First-principles data

compound & symmetry & method & remark & energy relative to the composition-weighted average of SrTiO$_3$ and SrTaO$_3$ in their Pm$\bar{3}$m forms [meV atom⁻¹] \\
\hline
cubic Sr$_2$TaTiO$_6$ & #225 & SevenNet-0 (machine-learned potential) & doubtful: the cell and its end members may not have kept one structure & -49.15 \\